Calculated properties

* tetragonal Ba2ZrTiO6 [#123], 1/1 SL: DFT (PBEsol) density ρ 6.214 g/cc, average nearest-neighbor distance 2.169 angstrom, a-axis lattice constant 4.096 angstrom, c-axis length 8.121 angstrom, average distance d_avg from Ti to the 6 nearest atoms 2.010 angstrom, average distance d_avg from Zr to the 6 nearest atoms 2.074 angstrom
* orthorhombic CaPbCu4O6 [#25], 1/1 SL: SevenNet-l3i5 (machine-learned potential) bulk modulus 60 GPa
* MnSeTe, ultrathin sheet, parallel-stacked bilayer, Se on top of Se: r2SCAN+rVV10 calculated bandgap 0.0 eV
* tetragonal SrMg2InO [#123]: AM05 N(E) within ~0.4 eV of EF 0.354 states/eV per atom
* Cu3Ag3Al2 [P21/m], 2 + 2 superlattice: SevenNet-l3i5 (machine-learned potential) arithmetic mean of the Voigt and Reuss shear moduli 20.54 GPa, E_Hill 58.05 GPa, Poisson's ratio from the Hill-averaged bulk and shear moduli 0.413, longitudinal acoustic velocity (polycrystalline average) 4.189 km/s, transverse wave speed cT in a polycrystalline solid 1.610 km/s, Debye temperature ΘD from the average sound velocity 221.0 K
* rhombohedral Mo3W3Si2 [#155], 1/1 SL: DFT (PBEsol) transverse wave speed cT in a polycrystalline solid 3.357 km/s, Debye temperature ΘD from the average sound velocity 456.4 K
* monoclinic Ni2GaSnAl [#10], 1/1 SL: DFT (r2SCAN) density ρ 7.413 g/cc, average nearest-neighbor distance 2.463 angstrom, a-axis lattice constant 5.008 angstrom, lattice constant b 4.145 angstrom, c-axis length 7.182 angstrom, conventional unit-cell parameter β 90.41 deg
* tetragonal AuAlZn [#129], 3/3 SL: DFT (PBEsol) N(E) within ~0.4 eV of EF 0.340 states/eV per atom
* tetragonal BeHgSiGeAs4 [#82], 1/1 SL: MACE-MPA-0 (machine-learned potential) mean atomic volume 23 A^3/atom
* rhombohedral NaLiTa2O6 [#146], 2/2 SL: CAM-B3LYP calculated bandgap 8.1 eV
* Ti6O [P-31m]: DFT (PBEsol) formation energy -0.9 eV/atom
* tetragonal ScTi3P2 [#107]: DFT (PBEsol) mean atomic volume 15 A^3/atom
* trigonal Mg2LaSmCu4 [#164], 2/2 SL: DFT (PBEsol) formation energy -0.1 eV/atom
* cubic LiAu2 [#227]: BLYP calculated bandgap 0.0 eV
* AgCu2I2Br2 [Cmm2], 1 + 1 superlattice: PET-MAD-S 1.6 (machine-learned potential) mean atomic volume 30 A^3/atom
* orthorhombic HfCoB3 [#63]: DFT (PBEsol) formation energy -0.7 eV/atom
* tetragonal PtAlIn [#123], 2/2 SL: MS-B86bl formation energy -0.7 eV/atom
* HfZrCu2Ga2 [P-6m2], 2 + 2 superlattice: OFR2 N(E) within ~0.4 eV of EF 0.650 states/eV per atom
* trigonal TaPtSe4 [#164], 1/1 SL: optB88-vdW N(E) within ~0.4 eV of EF 0.356 states/eV per atom, arithmetic mean of the Voigt and Reuss shear moduli 23.56 GPa, E_Hill 59.76 GPa, C11 126.3 GPa, C12 36.38 GPa, C13 19.95 GPa
* Ti2SnC MAX phase [P63/mmc]: DFT (r2SCAN) N(E) within ~0.4 eV of EF 0.467 states/eV per atom
* orthorhombic BaCaAg4 [#47], 1/1 SL: AM05 N(E) within ~0.4 eV of EF 0.409 states/eV per atom
* monoclinic AgAuSnO2 [#15]: DFT (r2SCAN) average distance d_avg from Sn to the 2 nearest atoms 2.127 angstrom
* monoclinic AgAuP2O4 [#6], 2/2 SL: r2SCAN+D3(BJ) formation energy -1.2 eV/atom
* trigonal Rb2Zn2AsP [#164], 2/2 SL: DFT (PBEsol) CBM effective mass 0.07 m_0